Simulation summary

formula; space group; theory; DOS within ~0.2 eV of EF [states/eV per atom]
BaMg4SiSn2; P4/mmm; LDA; 0.240
I2K3N4Na; Cm; HSEsol; 0.363